Simulation summary

Q: What does DFT-r2SCAN give for BaPdCuAl5 (space group Imm2)?
A: The intensity reflection coefficient at 450 nm is 60 %, the intensity reflection coefficient at 550 nm is 58 %, the intensity reflection coefficient at 633 nm is 57 % and the intensity reflection coefficient at 650 nm is 56 %.

Q: What does DFT-r2SCAN give for TiCu2Au3 intermetallic (space group P4/mmm)?
A: The intensity reflection coefficient at 450 nm is 55 %, the intensity reflection coefficient at 550 nm is 56 %, the intensity reflection coefficient at 633 nm is 60 % and the intensity reflection coefficient at 650 nm is 62 %.